First-principles data

At the MACE-MPA-0 (machine-learned potential) level, Ni5Hf [Cmmm] (at the lattice parameters of HfPd5) (remark: without LO-TO splitting) shows a highest optical phonon frequency at Γ of 124 1/cm.
At the LAK level, MgCdSe2 [P-4m2] (on the lattice of MgCdS2) shows a computed bandgap of 2.85 eV.
At the DFT-r2SCAN level, Sn3Rh5 [Cmmm] shows a N(E) within ~0.2 eV of E_F of 0.528 states/eV per atom.
At the DFT-PBEsol level, ZnBa3N2O [P4/mmm] shows a computed minimum direct band gap of 0.339 eV.
At the HSEsol level, MnV3Ta2 [R-3m] shows a volume per atom of 14.0 Å^3/atom.
At the DFT-HSE06 level, Ag2BaTe2 [P-3m1] shows a computed bandgap of 1.76 eV.
At the vdW-DF3-opt2 level, Cs2TlIrCl6 [Fm-3m] shows a lowest optical-branch frequency at the BZ center (negative for an imaginary mode) of 25.39 1/cm.
According to BLYP, CuZrMg2 [I4/mmm] has a ΔH_f of -0.13 eV atom⁻¹.
At the DFT-r2SCAN level, SnHf3O8 [I-42m] (biaxial ε_∥ = +1.2%, (001) plane) shows an energy relative to the unstrained structure of 5.442 meV/atom and a mean in-plane stress σ_∥ (positive = tensile) of 6.370 GPa.
According to DFT-r2SCAN, Al3Cu3SeS5 [P31m] has a ΔH_f of -0.80 eV atom⁻¹.
According to PET-MAD-S 1.6 (machine-learned potential), TiTaSi2 [Pmn21] has a lowest optical-branch frequency at the BZ center (negative for an imaginary mode) of 116.4 1/cm.
At the HISS level, W5Ta3 [Cmmm] shows a volume per atom of 16.4 Å^3/atom.